DFT results

Q: What does PBE+D3 give for BiSbS2Br2 (Pmn2_1, orthorhombic)?
A: The hole eff. mass (directional harmonic avg.) is 0.890 m₀.